First-principles data

single Zn atom inserted into an organosilicate glass network (SiCOH) with a 2:3 ratio of methyl groups to Si atoms, charge 0, mean over cells | r2SCAN meta-GGA (remark: not checked against measurements; the glass is a bond-switching model; a lower path may be missing) | migration barrier over 10 Å from the lowest-energy site 1.06 eV
gaseous GeEtCl, name: chloro(ethyl)germanium | ωB97M-V//ωB97X-D3(BJ) | Ge 4p character of the orbital vacated on vertical ionization 34 % | C 2p character of the orbital vacated on vertical ionization 27 % | Ge 4s character of the orbital vacated on vertical ionization 16 % | Cl 3p character of the orbital vacated on vertical ionization 13 % | H 1s character of the orbital vacated on vertical ionization 6 % | root-mean-square orbital radius r_rms of the electron removed by vertical ionization 1.9 Å
am-InGaZnO₄, H atom (neighbours Zn at 1.80 Å (which has 3 O), Ga at 1.83 Å (4 O), In at 2.27 Å (5 O); nearest O at 2.53 and 2.53 Å) at an O vacancy holding one H (charge +1; as H on metal; the missing O was bonded to 1 In, 1 Ga and 1 Zn; nearest metals Zn at 1.9 Å, Ga at 2.0 Å, In at 2.2 Å, Ga at 2.6 Å and Ga at 2.9 Å) | HSE06 on r2SCAN geometries (remark: such values missed their lab check, which had only other elements; a learned potential made the glass) | NQCC C_Q for ²H 0.043 MHz | quadrupolar asymmetry parameter ηQ 0.70
wurtzite GaN, interstitial oxygen, neutral, 1e20 defects/cm³, averaged over directions | HSE06 (partly with r2SCAN force constants) + T-matrix and Boltzmann transport (remark: the same calculation in r2SCAN missed its lab check) | κL (300 K, massless defect, IFC perturbation only) 101 W/m·K